{"formula": "dried amorphous SiO₂ with 1.4 × 10¹⁴ free OH/cm² and strained, exposed surface Si", "case": "full inhibitor layer of aniline (bound by aniline → C6H6N* + H*, opening a bond of the surface), 1.45 nm² cell, 1.4 molecules per nm²", "xc": "HSE06-D3(BJ)//r²SCAN+rVV10", "remark": "r2SCAN+rVV10 missed its lab check on layers' densities and losses; one more molecule would fit; one patch of a glass that a learned potential made; sensitive to the site; the layer with a gap isn't in its best packing; the slab has a lower form", "reaction energy for re-adsorption of the most weakly bound molecule [eV]": -3.19}